Q: What does ωB97M-V/SMD//B3LYP-D4 give for the third transition state in the aqueous cleavage of the Si-N bond of Si(OSi(OH)3)(OH)2-NHSiH3 (a cluster model of nitride with silica on it) by HF2⁻ (3 further explicit waters, etchant at 1 mol/L, associative path; at this point: Si-N breaks)?
A: The Si-N Wiberg bond order (bond to the leaving group) is 0.18, the partial charge on the central Si from IAO population analysis is 1.95 e and the IAO charge q(N) of the leaving atom is -0.98 e.

Q: What does ωB97M-V/SMD//B3LYP-D4 give for the first intermediate in the aqueous cleavage of the Si-N bond of Si(NH2)(OH)2-NHSiH3 (a cluster model of silicon nitride) by HF with H3O⁺ (3 further explicit waters, etchant at 1 mol/L, its parts already together, associative path; at this point: adduct)?
A: The Si-N Wiberg bond order (bond to the leaving group) is 0.79, the partial charge on the central Si from IAO population analysis is 1.85 e, the IAO charge q(N) of the leaving atom is -1.18 e and the Wiberg bond order (WBO) of the new silicon–fluorine bond is 0.47.

Task: estimate the ωB97M-V/SMD//B3LYP-D4 result for intermediate 1 for Si-N scission in Si(NH2)2(OH)-NH2 (Si3N4 cluster model) by aqueous HF2⁻ (3 further explicit waters, etchant at 1 mol/L, associative path; at this point: adduct).
Answer: Si-N Wiberg bond order (bond to the leaving group) 0.75, partial charge on the central Si from IAO population analysis 1.82 e, IAO charge q(N) of the leaving atom -1.02 e and Wiberg bond order (WBO) of the new silicon–fluorine bond 0.48

Q: What does ωB97M-V/SMD//B3LYP-D4 give for the fourth transition state in the aqueous cleavage of the Si-N bond of SiF3-NHSi(OH)3 (a cluster model of silicon nitride) by HF2⁻ (3 further explicit waters, etchant at 1 mol/L, associative path; at this point: Si-N breaks and H transfer)?
A: The Si-N Wiberg bond order (bond to the leaving group) is 0.06, the partial charge on the central Si from IAO population analysis is 2.04 e and the IAO charge q(N) of the leaving atom is -1.04 e.

Task: estimate the ωB97M-V/SMD//B3LYP-D4 result for Si(OSiH3)(NH2)2-NHSiH3 in an aqueous medium (reactant state, dash marks the bond to be attacked).
Answer: Si-N Wiberg bond order (bond to the leaving group) 0.75, partial charge on the central Si from IAO population analysis 1.80 e, IAO charge q(N) of the leaving atom -1.20 e, HOMO energy level (E_HOMO) -9.398 eV and lowest unoccupied molecular orbital (LUMO) energy (state may be diffuse) 0.854 eV

Q: What does ωB97M-V/SMD//B3LYP-D4 give for the second transition state in the aqueous cleavage of the Si-N bond of Si(OSiH3)3-NHSiH3 (a cluster model of silicon oxynitride) by acid hydrolysis with H3O⁺ (3 further explicit waters, etchant at 1 mol/L, associative path; at this point: Si-N breaks and H transfer)?
A: The Si-N Wiberg bond order (bond to the leaving group) is 0.18, the partial charge on the central Si from IAO population analysis is 1.92 e and the IAO charge q(N) of the leaving atom is -0.98 e.

Q: What does ωB97M-V/SMD//B3LYP-D4 give for the second intermediate that forms as the OH⁻ ion splits the Si–N bond of an aqueous Si(NH2)3-NHSi(NH2)3 cluster used to model Si3N4 (3 further explicit waters, etchant at 1 mol/L, associative path; at this point: adduct)?
A: The Si-N Wiberg bond order (bond to the leaving group) is 0.71, the partial charge on the central Si from IAO population analysis is 1.72 e, the IAO charge q(N) of the leaving atom is -1.19 e and the Wiberg bond order (WBO) of the new silicon–oxygen bond is 0.60.

Task: estimate the ωB97M-V/SMD//B3LYP-D4 result for the first transition state in the aqueous cleavage of the Si-N bond of Si(NHSiH3)2F-NHSiH3 (a cluster model of silicon nitride) by water (helped by NH4⁺) (3 further explicit waters, etchant at 1 mol/L, associative path; at this point: Si-O forms).
Answer: Si-N Wiberg bond order (bond to the leaving group) 0.78, partial charge on the central Si from IAO population analysis 1.82 e, IAO charge q(N) of the leaving atom -1.18 e and Wiberg index for the partially formed Si-O bond 0.12

Task: estimate the ωB97M-V/SMD//B3LYP-D4 result for the second intermediate in the aqueous cleavage of the Si-N bond of Si(NH2)2F-NHSiH3 (a cluster model of silicon nitride) by acid hydrolysis with H3O⁺ (2 further explicit waters, etchant at 1 mol/L, associative path; at this point: adduct).
Answer: Si-N Wiberg bond order (bond to the leaving group) 0.79, partial charge on the central Si from IAO population analysis 1.85 e, IAO charge q(N) of the leaving atom -1.19 e and Wiberg bond order (WBO) of the new silicon–oxygen bond 0.77

Task: estimate the ωB97M-V/SMD//B3LYP-D4 result for the first intermediate in the aqueous cleavage of the Si-N bond of Si(OH)2F-NHSiH3 (a cluster model of silicon nitride) by water (3 further explicit waters, in pure water, associative path; at this point: adduct).
Answer: Si-N Wiberg bond order (bond to the leaving group) 0.76, partial charge on the central Si from IAO population analysis 1.88 e and IAO charge q(N) of the leaving atom -1.20 e

Q: What does ωB97M-V/SMD//B3LYP-D4 give for the first transition state in the aqueous cleavage of the Si-N bond of Si(NHSiH3)3-NH2 (a cluster model of silicon nitride) by HF with H3O⁺ (3 further explicit waters, etchant at 1 mol/L, its parts already together, associative path; at this point: Si-F forms and 2 H transfers)?
A: The Si-N Wiberg bond order (bond to the leaving group) is 0.54, the partial charge on the central Si from IAO population analysis is 1.75 e, the IAO charge q(N) of the leaving atom is -0.78 e and the Wiberg index for the partially formed Si-F bond is 0.11.

Q: What does ωB97M-V/SMD//B3LYP-D4 give for the fifth transition state in the aqueous cleavage of the Si-N bond of Si(NH2)2(OH)-NHSiH3 (a cluster model of silicon nitride) by acetic acid (3 further explicit waters, etchant at 1 mol/L, associative path; at this point: H transfer)?
A: The Si-N Wiberg bond order (bond to the leaving group) is 0.53, the partial charge on the central Si from IAO population analysis is 1.74 e and the IAO charge q(N) of the leaving atom is -1.02 e.